Simulation summary

Task: estimate the r2SCAN result for orthorhombic InS (space group Pnnm) (remark: doubtful: the k-points may have missed a band edge, or a crossing of bands).
Answer: calculated maximum bandgap in the neighbourhood of the Fermi energy 1.486 eV and calculated gap between the highest occupied and lowest unoccupied levels 1.486 eV
Experiment gives it a band gap of 2.07 eV (β, orthorhombic, indirect).

Task: estimate the MACE-MPA-0 (machine-learned potential) result for pyrochlore Lu₂Zr₂O₇ (space group Fd3̄m).
Answer: volume per atom 13 A^3/atom